Simulation summary

Crystal	Symmetry	System	observed	Theory	Remark	Result
B2O3	R-3c	sheet, 2 layers	-	LDA	-	electron affinity 2.70 eV
carborundum	#119	ε_biaxial = +1%, strain plane (001)	unstrained SiC (6H, P63mc): band gap = 2.86 eV (298 K, indirect)	GFN1-xTB (tight binding)	-	calculated widest gap near the Fermi level 1.823 eV; calculated gap between filled and empty levels 1.823 eV
ordered Si0.5Ge0.5	#1	neutral silicon-site vacancy (V_Si) (site 4 of 5), 30-atom supercell	-	LDA	-	calculated gap between filled and empty levels 0.000 eV
TiTaCoAl3(010) surface	#38	3.8 Å thick	-	LDA	-	density of states within about 0.2 eV of the Fermi level 0.776 states/eV per atom; largest spin moment on one atom 0.001 μB
Cd8TeSe6S	F-43m	-	-	PBE	-	density 5.286 g/cm³; mean distance to the nearest neighbour 2.663 Å; lattice constant a 12.44 Å; mean distance from S to its 4 nearest neighbours 2.617 Å; mean distance from Te to its 4 nearest neighbours 2.799 Å
ScGaO3	C2/m	N substituting for O (next to 1 Ga and 2 Sc), 16.7% N	-	PBE	-	net spin moment of the cell 1 μB; largest spin moment on one atom 0.283 μB
Hf2Ag(100) surface	#139	8.0 Å thick	-	PET-OMat-S (machine-learned potential)	-	surface energy 1.81 J/m²
Sc2Al3InN6	#8	-	-	HSE06	doubtful: it includes the strain energy of another functional's geometry	energy of mixing from Sc5InN6 and Al5InN6 in the C2/m structure 98.71 meV/atom